DFT results

Calculations on C(N) (site 3 of 4) in α-Ge₃N₄ (1 in 16) with DFT-PBEsol (remark: doubtful: the cell isn't fully relaxed) yield a total spin moment per cell of 0.999 μ_B and a highest spin magnetic moment among all atomic sites of 0.379 μ_B.
With PBEsol+D3(BJ), we obtain for S substituting for Cl in LiCl in Immm (under +1.5% of biaxial strain in the (110) plane, 1 in 27) a total spin moment per cell of 1 μ_B and a highest spin magnetic moment among all atomic sites of 0.508 μ_B.